Within r2SCAN on HSE06 geometries, a vacancy of Ga in β-Ga2O3 (space group C2/m) (charge +2, spin 3/2, on the Ga site with 4 O at a mean 1.84 Å, about C1 symmetry, nucleus: Ga with 6 O at 1.90 to 2.11 Å, 1.98 Å from the atom with the most spin) (remark: a lower, rearranged state exists; the state is in doubt; the ground state is unsure; the isotropic part lacks core polarization; in a test radical the isotropic part was over 25% off the all-electron value) is found to have a ⁶⁹Ga isotropic hyperfine coupling of -28.8 MHz and a Ga-69 dipolar hyperfine constant A_dip (A∥ = A_iso + 2A_dip) of -0.43 MHz.
V_O near the a-HfO₂/a-Al₂O₃ interface (5.5 Å into the amorphous HfO2 from interface 1, total charge 0, reaction: the O vacancy + H2 → 2 H on its cations) was studied in RPBE (remark: one path at one site in one model; may include a change elsewhere in the stack; not checked against measurements), where its FS energy referenced to the separated reactants, neutral site and gas-phase H₂ equals -0.91 eV.
an antiparallel bilayer of boron phosphide on MoS2 midway between AbA Ba and AbA Cb stacking (sites lettered from the bottom, anions in capitals, strained to a common lattice) was studied in rev-vdW-DF2 (remark: not checked against measurements), where its electrostatic potential jump from the vacuum below to the vacuum above equals 224.0 mV.
Within LC-ωPBE-D3(BJ)/SMD//B3LYP-D4, the aqueous cleavage of the Si-O bond of SiF3-OSi(CH3)3 (a cluster model of a silylated oxide or low-k film) by HF (3 further explicit waters, etchant at 1 mol/L, associative path) (remark: this method missed its lab check) is found to have a Gibbs free energy of the product complex relative to the separated reactants at 25 °C of 17.9 kJ mol⁻¹.
Within TASK, hexagonal close-packed ruthenium (remark: not checked against measurements) is found to have an areal ballistic conductance for transport normal to the (0001) plane of 1.71 ×10¹⁵ S/m², an areal ballistic conductance for transport normal to the (10-10) plane of 1.45 ×10¹⁵ S/m², an areal ballistic conductance for transport normal to the (11-20) plane of 1.51 ×10¹⁵ S/m², an areal ballistic conductance for transport normal to the (10-11) plane of 1.66 ×10¹⁵ S/m² and an average Sharvin conductance per unit area over all plane orientations of 1.66 ×10¹⁵ S/m².
The reaction tBuCOOH → O2CtBu* + H* (by O-H scission; tBuCOOH = pivalic acid) on bare (111) face of copper (0.88 nm² cell) was studied in rev-vdW-DF2//r2SCAN+rVV10 (remark: r2SCAN+rVV10 missed its lab check on barriers), where its barrier height measured from the adsorbed state equals 0.72 eV and its ETS relative to the separated reactants equals 0.13 eV.
Within PBE0-D3(BJ)/SMD//B3LYP-D4 with no outer waters, the binding of neutral C₁₀H₁₆N₂O₈ to [Zr(OH)₄(H₂O)₂] in water yielding [Zr(C₁₀H₁₂N₂O₈)(H₂O)₂] and 4 H₂O (ligand, in any protonation state: ethylenediaminetetraacetate) (remark: not checked against measurements, and ωB97M-V/SMD's mean absolute error on binding constants is 8.1 log units) is found to have a log K at 25 °C of 34.9.
Within r2SCAN+rVV10, the P21/c monoclinic phase of ZrO₂ with Ga dopants at 6.25% of cation sites and charge-neutralizing O vacancies at 1.56% of sites (stress-free, one quasi-random Zr30Ga2O63 cell) is found to have a monoclinic β angle of 99.2 ° and a cell volume normalised by the number of cation sites of 34.95 Å3.